According to EAM (force field), hexagonal Ag3Cu3Ni2 [P-6m2, no. 187] has a c11 of 144.6 GPa, a c12 of 158.2 GPa, a c13 of 67.71 GPa, a c33 of 184.2 GPa and a c44 of 12.57 GPa.
According to PET-OMat-S (machine-learned potential), Au3Sn [Fm-3m] has a c11 of 83.87 GPa, a c12 of 98.63 GPa and a c44 of 8.97 GPa.
At the GGA-PBE level, rhombohedral CaBaOS [R3m, no. 160] (remark: doubtful: the cell is unstable against strain in DFT) shows a c11 of 47.56 GPa, a c12 of 80.79 GPa, a c13 of 35.12 GPa, a c33 of 107.1 GPa and a c44 of 20.68 GPa.
According to SevenNet-l3i5 (machine-learned potential), trigonal SnCd6AlZr10 [P-31m, no. 162] has a c11 of 120.1 GPa, a c12 of 97.85 GPa, a c13 of 62.62 GPa, a c33 of 160.8 GPa and a c44 of -3.45 GPa.